Calculated properties

crystal  space group  case  method  remark  ΔE_sub [eV]
MoTi2Ge6  C222  substitutional Ta on the Ti site, 1 out of 8  DFT (PBEsol)  -  0.66
Pb3CdSnTe5  Cm  In substituting for Pb (site 2 of 3), 1 in 9  HSE06 hybrid DFT  -  0.45
TaPdF6  -  substitutional O on the F site (site 1 of 2) in a sheet, 1 out of 24  r2SCAN+rVV10  -  1.01
beta-Nb2C  P-31m  Hf substituting for Nb, 1 in 18  MS1  doubtful: it includes the strain energy of another functional's geometry  0.00